Formula & Symmetry & System & Method & Remark & Work function [eV] \\
\hline
LaNiRuGe2(100) surface & I-4m2, tetragonal & 6.1 Å thin film & SOGGA & - & 3.66 \\
IrNi5Zn4(101) surface & P4/mmm, tetragonal & 10.4 Å thin film & DFT (LDA) & - & 4.07 \\
NdIrP(110) surface & I41md, tetragonal & 4.3 Å thin film & DFT-PBEsol & - & 3.22 \\
Hf2NiZnN & P4/nmm & (100) surface, 13.6 Å film & DFT-HSE06 & - & 3.67 \\
L12 PtCu3(111) surface & - & 6.4 Å thin film & AM05 & doubtful & 5.04 \\
CaPdAuAg(100) surface & I-4m2, tetragonal & 6.3 Å thin film & DFT-r2SCAN & - & 3.48 \\
Sc5HfN4 & - & (100) film, about 13 Å thick (on the ordered crystal's own axes), with Bi for the outermost Sc & DFT-r2SCAN & - & 3.85 \\
Cu3Sn(10-10) surface & P63/mmc, hexagonal & 9.5 Å thin film & DFT-PBEsol & - & 4.41 \\
LaAg4Al2 & - & (100) film, about 10 Å thick (on the ordered crystal's own axes), with Cu for the outermost Ag & DFT-PBEsol & - & 3.98 \\
Hf3VS2Se6 & Cm, monoclinic & ultrathin sheet, layer number N = 1 & DFT (LDA) & - & 5.79 \\
CsUAgSe3(110) surface & Cmcm, orthorhombic & 8.1 Å thin film & DFT-PBEsol & - & 3.77 \\
MgRuNiGa(110) surface & F-43m, cubic & 6.3 Å thin film & DFT-r2SCAN & - & 4.38 \\